Within ωB97M-V/SMD//B3LYP-D4, the reaction GeH3-OH + F⁻ (Ge–O cleavage, aq) (3 added explicit waters, c(etchant) = 1 mol/L, along the associative path) (remark: this method missed its lab check; no saddle was found, so a constrained structure stands in for it; a structure keeps a stray imaginary mode) is found to have an electronic energy of TS2 (Ge-O bond cleavage and H transfer) relative to the separated reactants of 37.1 kJ mol⁻¹.
the aqueous cleavage of the Si-Si bond of SiH3-SiH3 (a cluster model of silicon) by F⁻ (2 further explicit waters, etchant at 1 mol/L, associative path) was studied in ωB97M-V/SMD//B3LYP-D4 (remark: this method missed its lab check; no saddle was found, so a constrained structure stands in for it), where its ΔE‡_elec (separated reactants → TS2, Si–Si bond rupture) equals 24.8 kJ mol⁻¹ and its E_el(TS3, Si–O forming) − E_el(separated reactants) equals 31.3 kJ mol⁻¹.